Compound; Symmetry; Method; Static dielectric constant
Sr₃Ga₄O₉; P1̄; r2SCAN0; 8.8
MgMnCr₄O₈; F4̄3m; r2SCAN+U, with HSE06's ε∞; 9.1